Q: What does r2SCAN give for a neutral zinc self-interstitial (Zn_{i}) in CdZn7SeTe7 [Pm] (simulation box of 32 atoms)?
A: The maximum host-atom displacement is 0.175 Å.

Q: What does PBEsol give for a neutral hydrogen interstitial defect (H_{i}) in intermetallic Mg14CrGa [P-6m2] (simulation box of 32 atoms)?
A: The maximum host-atom displacement is 0.045 Å.

Task: estimate the r2SCAN result for a neutral As vacancy (next to 4 Ga) in Ga5AlAs2Sb4 [Cm] (36-atom cell).
Answer: maximum host-atom displacement 2.659 Å

Q: What does r2SCAN give for a neutral C interstitial in Nb5Mo3 [P4/mmm] (32-atom cell)?
A: The maximum host-atom displacement is 0.313 Å.

Q: What does r2SCAN give for a neutral Zn vacancy (7-fold site) in Sr4MgZn3 [Pmm2] (32-atom cell)?
A: The maximum host-atom displacement is 0.280 Å.

Q: What does r2SCAN give for a neutral H interstitial in Pt3Ag5 [R-3m] (32-atom cell)?
A: The maximum host-atom displacement is 0.108 Å.

Q: What does r2SCAN give for a neutral hydrogen interstitial defect (H_{i}) in vanadium molybdenum nitride VMo3N4 [P-6m2] (simulation box of 32 atoms)?
A: The maximum host-atom displacement is 0.042 Å.

Q: What does r2SCAN give for a neutral B interstitial in MnFe5Co6 [Immm] (24-atom cell)?
A: The maximum host-atom displacement is 0.308 Å.

Q: What does r2SCAN give for a neutral arsenic self-interstitial (As_{i}) in Ba3Ca3As2P4 [P-62m] (simulation box of 36 atoms)?
A: The maximum host-atom displacement is 0.639 Å.

Task: estimate the r2SCAN result for a neutral oxygen self-interstitial (O_{i}) in NiSO4 [Cmcm] (simulation box of 48 atoms) (remark: not the ground state).
Answer: maximum host-atom displacement 0.840 Å

Task: estimate the r2SCAN result for a neutral hydrogen interstitial defect (H_{i}) in radium strontium fluoride RaSr2F6 [I4/mmm] (simulation box of 36 atoms).
Answer: maximum host-atom displacement 0.009 Å

Q: What does r2SCAN give for a neutral H interstitial in CaZn [Cmcm] (24-atom cell)?
A: The maximum host-atom displacement is 0.181 Å.

Task: estimate the HSE06 result for a neutral O interstitial in BeLa3CrS7 [P63] (24-atom cell) (remark: not the ground state).
Answer: maximum host-atom displacement 0.935 Å

Task: estimate the r2SCAN result for a neutral lanthanum self-interstitial (La_{i}) in La8SiGe5 [I-4] (simulation box of 28 atoms).
Answer: maximum host-atom displacement 0.394 Å

Task: estimate the r2SCAN result for a neutral O interstitial in Ba6HfO8 [Fm-3m] (30-atom cell).
Answer: maximum host-atom displacement 0.163 Å

Task: estimate the r2SCAN result for a neutral C interstitial in K2FeC4O4 [Fddd] (44-atom cell).
Answer: maximum host-atom displacement 0.609 Å

Q: What does r2SCAN give for a neutral lithium interstitial defect (Li_{i}) in TiSi3TaC5 [P3m1] (simulation box of 40 atoms)?
A: The maximum host-atom displacement is 0.094 Å.

Task: estimate the r2SCAN+rVV10 result for a neutral fluorine interstitial defect (F_{i}) in MnTe2S6 [C2/m] (simulation box of 27 atoms).
Answer: maximum host-atom displacement 1.349 Å

Task: estimate the r2SCAN result for a neutral Ag-on-Al antisite in Co2NiAgAl4 [Cmmm] (32-atom cell).
Answer: maximum host-atom displacement 0.219 Å

Task: estimate the r2SCAN result for a neutral silicon self-interstitial (Si_{i}) in KAlSiO4 [I-4] (simulation box of 28 atoms).
Answer: maximum host-atom displacement 0.449 Å

Task: estimate the r2SCAN result for a neutral palladium self-interstitial (Pd_{i}) in intermetallic Pd8AuSn6 [R-3] (simulation box of 30 atoms).
Answer: maximum host-atom displacement 0.210 Å

Task: estimate the r2SCAN result for a neutral H interstitial in CaCoS2O8 [C2/m] (36-atom cell).
Answer: maximum host-atom displacement 0.271 Å

Task: estimate the r2SCAN result for a neutral antimony self-interstitial (Sb_{i}) in indium gallium antimonide In3GaSb4 [Pmm2] (simulation box of 32 atoms).
Answer: maximum host-atom displacement 2.077 Å

Q: What does r2SCAN give for a neutral Te interstitial in CdZn4Te5 [I-4] (30-atom cell)?
A: The maximum host-atom displacement is 1.297 Å.